DFT results

Calculations on a neutral In antisite on the Se site (In_Se) in beta-InSe (32 atoms per supercell) with PBE+D3 (remark: doubtful: the moment doesn't fit the electron count, so bands are partly filled on this k-mesh) yield a net spin moment of the cell of 0.548 μB and a largest spin moment on one atom of 0.141 μB. With r2SCAN+D3(BJ), we obtain for a neutral Cl self-interstitial (Cl_i) in CdCl2 (R-3m, #166) (48 atoms per supercell) a net spin moment of the cell of 1 μB and a largest spin moment on one atom of 0.449 μB. Calculations on Ba4Cl3F5 (Pm, #6) with RPBE+D3 (remark: doubtful: it includes the strain energy of another functional's geometry) yield an energy of mixing from BaF2 and BaCl2 in the Pnma structure of 46.87 meV/atom. With LDA, we obtain for an ultrathin sheet of GaSSeTl (P3m1, #156) (N = 4 layers) a cleavage energy of 0.20 J/m2. With PBE, we obtain for La2Zr2O7 (Fd-3m) a calculated widest gap near the Fermi level of 3.958 eV and a calculated gap between filled and empty levels of 3.958 eV. Calculations on the (001) facet of ordered Hf0.5Ti0.5O2 (P2_1, #4) (film thickness 5.0 Å) with MS2 yield a calculated band gap of 2.92 eV. As measured, Hf0.5Ti0.5O2 (orthorhombic, Pbcn) has an optical gap of 3.42 eV (film, annealed, indirect allowed transition, XPS Hf:Ti 0.38:0.62, optical absorption). With PBEsol, we obtain for the (100) surface of ZrCuSiAs (P4/nmm) (9.1 Å film) a surface energy of 1.83 J/m2. Calculations on Bi substituting for Te (site 2 of 3) in TiPtSTe3 (Pm) (1 in 12) with PBE+D3(BJ) yield a substitution energy of 0.24 eV. Calculations on In incorporated on the Hf sublattice (In_Hf) in HfS4Sn (P3m1, #156) (1/4 substitution) with r2SCAN+D3(BJ) yield a lattice constant a of 3.661 Å, a lattice constant c of 11.65 Å, a mean distance from the doped site to its 6 nearest neighbours of 2.611 Å and a change in volume per atom of -0.829 %. With MACE-MPA-0 (machine-learned potential), we obtain for C3GePb2Si2 (Fmm2, #42) a bulk modulus of 110 GPa. With LDA, we obtain for the (010) surface of ScAl3N4 (Cm) (6.5 Å film) a calculated smallest direct gap of 2.596 eV. With PBE, we obtain for Bi incorporated on the Ge sublattice (Bi_Ge) in GeHfO4 (P6_3mc, #186) (1/6 substitution) (remark: doubtful) a substitution energy of 3.54 eV. Calculations on L1₂-ordered AgPt3 with PBE yield a density of states within about 0.4 eV of the Fermi level of 0.918 states/eV per atom, a shear modulus (Hill average) of 62.69 GPa, a Young's modulus (Hill average) of 170.5 GPa, an energy of mixing from Ag and Pt in the Fm-3m structure of 27.20 meV/atom, a Poisson's ratio (Hill average) of 0.360 and a longitudinal speed of sound in a polycrystal of 3.988 km/s. With PBEsol0, we obtain for a neutral In-on-Al antisite in InAlSb2 (P-4m2) (under +1% of biaxial strain in the (001) plane, 32-atom cell) a calculated widest gap near the Fermi level of 2.031 eV and a calculated gap between filled and empty levels of 2.031 eV. Calculations on the (11-20) facet of Co2NiSi6 (P-3m1, #164) (film thickness 5.6 Å) with LDA yield a density of states within about 0.2 eV of the Fermi level of 0.521 states/eV per atom. Calculations on Sn incorporated on the Bi sublattice (Sn_Bi) in BiGdPt (F-43m, #216) (1/8 substitution) with PET-OMat-S (machine-learned potential) yield a substitution energy of -0.19 eV.